First-principles data

An O atom (bonded to 2 In, 1 Ga and 1 Zn; 3.78 Å from the defect) at interstitial H (charge +1; as a hydroxyl; nearest metals Zn at 2.2 Å, Ga at 2.4 Å, In at 2.7 Å, Ga at 2.8 Å and In at 2.9 Å) in InGaZnO₄ (amorphous) was studied in DFT (r2SCAN) (remark: not checked against measurements; a learned potential made the glass; without the cell's charged background, about 0.2 eV higher per unit of positive charge; with the core hole its sign may differ), where its O 1s XPS binding energy shift (initial-state approximation) referenced to the mean of all O sites in the defect-free film equals 0.15 eV and its initial-state O 1s core-level binding energy shift relative to the same atom in the defect-free structure equals 0.08 eV.